{"compound": "scandium platinum silicide Sc3PtSi3", "space_group": "Pnma", "system": "single molybdenum impurity atom", "method": "r2SCAN", "remark": "it replaces Sc", "solution enthalpy at the solid solubility limit [eV]": 0.68, "change in volume on solute incorporation [Å³ per solute atom]": -9.9}